DFT results

* MoPt2-type VPt2, +1% equibiaxial strain in (001): mBEEF density of states within about 0.2 eV of the Fermi level 0.655 states/eV per atom, mean Fermi velocity 4.854 10⁵ m/s, energy relative to the unstrained cell 4.810 meV/atom, mean in-plane stress, positive in tension 4.922 GPa
* Lu2AgSn (Fm-3m): r2SCAN-L density of states within about 0.2 eV of the Fermi level 0.921 states/eV per atom, mean Fermi velocity 3.301 10⁵ m/s
* Hf3Rh (Fm-3m): PBEsol density of states within about 0.2 eV of the Fermi level 1.248 states/eV per atom, mean Fermi velocity 3.834 10⁵ m/s, shear modulus (Hill average) 42.19 GPa, Young's modulus (Hill average) 115.2 GPa, elastic constant C11 180.6 GPa, elastic constant C12 124.5 GPa
* Cu3AsO2Se2 (C2): PBEsol density of states within about 0.2 eV of the Fermi level 0.565 states/eV per atom
* BGa3P3Sb (P3m1): PBEsol+D3(BJ) density of states within about 0.2 eV of the Fermi level 0.153 states/eV per atom
* ScPtZn2 (Fm-3m): optB88-vdW density of states within about 0.2 eV of the Fermi level 0.363 states/eV per atom, mean Fermi velocity 6.405 10⁵ m/s
* yuanjiangite (AuSn), uniaxially strained by +1% along [0001]: GAM density of states within about 0.2 eV of the Fermi level 0.387 states/eV per atom, mean Fermi velocity 10.67 10⁵ m/s, energy relative to the unstrained cell 0.536 meV/atom, uniaxial stress, positive in tension 0.640 GPa
* YCuIn5 (P4/mmm): PBEsol density of states within about 0.2 eV of the Fermi level 0.419 states/eV per atom
* HfTaAg (P4/nmm): mBEEF density of states within about 0.2 eV of the Fermi level 0.767 states/eV per atom
* Sn2PbSi (I-42d), uniaxially strained by -1% along [110]: PBEsol density of states within about 0.2 eV of the Fermi level 0.078 states/eV per atom, energy relative to the unstrained cell 0.629 meV/atom, uniaxial stress, positive in tension -0.628 GPa
* Ag3Ga (P-6m2): HSE06 density of states within about 0.2 eV of the Fermi level 0.161 states/eV per atom, mean Fermi velocity 14.39 10⁵ m/s
* MgInCu4 (F-43m): r2SCAN+SOC density of states within about 0.2 eV of the Fermi level 0.437 states/eV per atom
* CuInSb (P3m1): WC density of states within about 0.2 eV of the Fermi level 0.427 states/eV per atom, mean Fermi velocity 10.31 10⁵ m/s
* Zr2Bi (I4/mmm), fixed Ti2Bi cell: r²SCAN density of states within about 0.2 eV of the Fermi level 0.763 states/eV per atom
* TaRh3 (P63/mmc), on the lattice of WRh3: HSE06 density of states within about 0.2 eV of the Fermi level 0.474 states/eV per atom
* SbRh3 (Pm-3m), +1.2% equibiaxial strain in (001): WC+SOC density of states within about 0.2 eV of the Fermi level 0.621 states/eV per atom, mean Fermi velocity 3.079 10⁵ m/s